{"formula": "monoclinic copper germanium sulfide", "sg": "Cc, monoclinic", "case": "(010) face, 11.2 Å thick film", "xc": "r2SCAN meta-GGA", "conduction band minimum below the vacuum level [eV]": 4.43}
{"formula": "2H-silicon carbide", "sg": "P6₃mc, hexagonal", "case": "(101̄0) face, H-passivated thin film, t = 8.0 Å", "xc": "HSE06 hybrid DFT", "conduction band minimum below the vacuum level [eV]": 1.65}
{"formula": "w-indium(III) nitride", "case": "(112̄0) face, 7.0 Å thick film", "xc": "rev-vdW-DF2", "conduction band minimum below the vacuum level [eV]": 5.04, "experiment": "InN (P63mc): electron affinity = 5.8 eV"}
{"formula": "HfO2", "sg": "P42/nmc", "case": "(100) surface, 12.6 Å film", "xc": "HSE06@PBE", "conduction band minimum below the vacuum level [eV]": 1.47, "experiment": "HfO2 (phase not stated): electron affinity = 2.5 eV"}
{"formula": "Pb₂SeTe", "sg": "R3̄m, rhombohedral", "case": "(112̄0) face, 4.5 Å thick film", "xc": "GGA-PBE", "conduction band minimum below the vacuum level [eV]": 3.49}
{"formula": "SnO2", "sg": "P3121", "case": "(0001) surface, 8.3 Å film", "xc": "GGA-PBE", "conduction band minimum below the vacuum level [eV]": 5.49, "experiment": "SnO2 (P42/mnm): electron affinity = 4.8 eV"}
{"formula": "α-cristobalite silicon dioxide", "case": "(001) face, 5.3 Å thick film", "xc": "GGA-PBEsol", "conduction band minimum below the vacuum level [eV]": 4.63, "experiment": "SiO2 (amorphous): electron affinity = 0.9 eV (298 K)"}
{"formula": "aluminum arsenide", "case": "(110) surface slab, thickness: approx. 14 Å", "xc": "HSE06@PBE", "conduction band minimum below the vacuum level [eV]": 4.29}